Computed values

CO2 (C2/c), at 1.5 gigapascals by DFT-LDA => hole mass (harmonic mean over directions) 2.484 m_e
Al9Ga3N2 (P-3m1) by HSE => bulk modulus 89 GPa
Ta2Ir5Co (Amm2), +1% biaxial strain parallel to (001) by GGA-PBEsol => volume 14.4 Å³ per atom
B2Cl3I3 (P-6), at 1.5 GPa by rev-vdW-DF2 => computed band gap 2.37 eV
SrGe2Te3 (P-3m1) by OFR2 => computed smallest direct gap 1.141 eV
Co3CuNi4 (Cm) by GGA-PBEsol => net magnetic moment 0.92 μB per atom
CF4 (C2/c) by r²SCAN+rVV10 (remark: doubtful) => hole mass (harmonic mean over directions) 8.376 m_e
PrPtPdIn (P63mc) by GGA-PBEsol => lattice constant a 4.582 Å, lattice constant c 8.982 Å, density 11.33 g/cm³, mean distance to the nearest neighbour 2.818 Å
Pb2CoO2Cl2 (I4/mmm) by r²SCAN+rVV10 => volume 18.1 Å³ per atom
YCo (Cmcm), ε_[100] = -3%, uniaxial by TPSS => density of states within about 0.2 eV of the Fermi level 0.991 states/eV per atom, mean Fermi velocity 1.710 10⁵ m/s
KSc2Cl6 (P-31m) by DFT-LDA (remark: doubtful: it includes the strain energy of another functional's geometry) => formation energy -2.33 eV per atom
AsInO3 (Pnma) by GGA-PBEsol => hole mass (harmonic mean over directions) 2.211 m_e, shear modulus (Hill average) 55.72 GPa, Young's modulus (Hill average) 144.7 GPa, Poisson's ratio (Hill average) 0.298, longitudinal speed of sound in a polycrystal 5.529 km/s